{"formula": "SrYAgSSe2", "sg": "Cmcm", "xc": "r²SCAN", "bulk modulus [GPa]": 54}
{"formula": "RuRh3Al4", "sg": "Pmmm", "case": "neutral Rh vacancy (site 2 of 2), 32-atom cell, μi = μi(pure element)", "xc": "PBEsol", "formation energy [eV]": 2.6}
{"formula": "LaY3AgAu", "sg": "I4/mmm", "xc": "MACE-MPA-0 (machine-learned potential)", "bulk modulus [GPa]": 48}
{"formula": "MgCdZn2Te4", "sg": "R3m", "case": "neutral Mg vacancy, 32 atoms per supercell", "xc": "r2SCAN+D3(BJ)", "remark": "doubtful: the moment doesn't fit the electron count, so bands are partly filled on this k-mesh", "net spin moment of the cell [μB]": 1.482, "largest spin moment on one atom [μB]": 0.175}
{"formula": "V3Ag2(110) surface", "sg": "I4/mmm", "case": "8.5 Å slab", "xc": "HISS", "work function [eV]": 4.2}
{"formula": "Hf4ZrSe5Te5", "sg": "P3m1", "case": "neutral Se vacancy (site 3 of 5), 45-atom cell, μi = μi(pure element)", "xc": "SCAN+rVV10", "remark": "doubtful: it includes the strain energy of another functional's geometry", "formation energy [eV]": 3.6}
{"formula": "Sr3PtIn3Sn2", "sg": "P-62m", "xc": "r²SCAN", "volume [Å³ per atom]": 28}
{"formula": "SrMg2Sn2(100) surface", "sg": "P4/nmm", "case": "9.5 Å slab", "xc": "r²SCAN", "density of states within about 0.2 eV of the Fermi level [states/eV per atom]": 0.203}